DFT results

ScHfNiSi₂ (C2/m, No. 12)
functional: DFT (r2SCAN)
volume: 15.7 Å³ per atom

Pd4Au2Zn3 (C2/m)
functional: DFT (r2SCAN)
avg. Bader charge (Pd): -0.26 e
avg. Bader charge (Au): -0.32 e
avg. Bader charge (Zn): 0.56 e

La₃Rh₄Al₂ (C2/m, No. 12)
functional: DFT (r2SCAN)
elastic constant C46: 2.5 GPa

Ca₂Ni₄GaAs₃ (P-4m2, No. 115)
functional: DFT (r2SCAN)
elastic constant C11: 176 GPa
elastic constant C12: 52.6 GPa
elastic constant C13: 91.7 GPa
elastic constant C33: 165 GPa
elastic constant C44: 54.2 GPa
elastic constant C66: 37.9 GPa

Cs₄Cr₂S₅ (P-1, No. 2)
functional: r²SCAN+rVV10
maximum local spin magnetic moment μ_spin within a sphere: 2.76 Bohr magnetons

Y₂Rh₄Ga₃Al (P-4m2, No. 115)
functional: DFT (r2SCAN)
hyperbolic window width: 0.00 eV
mean imaginary dielectric constant ε₂ due to interband transitions at wavelengths of 800 to 2500 nm: 39

Li₃In(PO₄)₂ (C2/m, No. 12)
functional: DFT (r2SCAN)
energy separation between the two highest valence bands: 0.44 eV

Zr₈Co₂C (C2/m, No. 12)
functional: DFT (r2SCAN)
⟨V_Bader⟩(Zr): 19.0 Å^3
⟨V_Bader⟩(Co): 21.7 Å^3
⟨V_Bader⟩(C): 14.9 Å^3

La₃Pd₄Zn₇ (C2/m, No. 12)
functional: DFT (r2SCAN)
Drude plasma energy ħΩ_p: 3.42 eV
rms electron group velocity at E_F: 4.06 ×10⁵ m/s
ρ_0 × λ: 18.4 ×10⁻¹⁶ Ω m²
smallest principal plasma frequency: 2.67 eV
maximum Drude plasma frequency: 4.25 eV
ρλ along the most favorable axis: 12.5 ×10⁻¹⁶ Ω m²

NH₃BH₃ (Pmn2₁, No. 31)
functional: r²SCAN+rVV10
EFG tensor eigenvalue V_zz for N: -2.77 ×10²¹ V/m²
N quadrupolar asymmetry parameter η_Q: 0.24
N quadrupolar coupling constant C_Q (absolute value): 1.37 MHz
frequency of the uppermost N NQR line: 1.11 MHz
EFG tensor eigenvalue V_zz for B: 1.43 ×10²¹ V/m²
B quadrupolar asymmetry parameter η_Q: 0.07

CaLaB₁₂ (P4/mmm, No. 123)
functional: DFT (r2SCAN)
incompressibility: 168 GPa

Ag₂Sn₃Se₈ (C2/m, No. 12)
functional: hybrid DFT (HSE06)
calculated electronic band gap: 0.00 eV

La₂Al₂Ge₂C (C2/m, No. 12)
functional: DFT (r2SCAN)
Drude plasma energy ħΩ_p: 1.40 eV
rms electron group velocity at E_F: 4.01 ×10⁵ m/s
ρ_0 × λ: 108 ×10⁻¹⁶ Ω m²
smallest principal plasma frequency: 1.21 eV
maximum Drude plasma frequency: 1.57 eV
ρλ along the most favorable axis: 94.5 ×10⁻¹⁶ Ω m²

Na₂Ba₆Cr₂Ru₂O₁₇ (P6₃/mmc, No. 194)
functional: DFT (r2SCAN)
EFG tensor eigenvalue V_zz for Na: -0.51 ×10²¹ V/m²
Na quadrupolar asymmetry parameter η_Q: 0.06
Na quadrupolar coupling constant C_Q (absolute value): 1.28 MHz
frequency of the uppermost Na NQR line: 0.642 MHz
EFG tensor eigenvalue V_zz for Cr: 9.63 ×10²¹ V/m²
Cr quadrupolar asymmetry parameter η_Q: 0.12

ZrNi₄Zn₈ (I4/mmm, No. 139)
functional: DFT (r2SCAN)
volume: 13.3 Å³ per atom

Sr2Ir3ZnSi4 (P-4m2)
functional: DFT (r2SCAN)
shear elastic modulus: 41.4 GPa
Young's modulus (Y): 112 GPa
Poisson ratio (ν): 0.36
density: 8.63 g cm⁻³
bulk modulus (K): 130 GPa
universal anisotropy index A^U: 0.80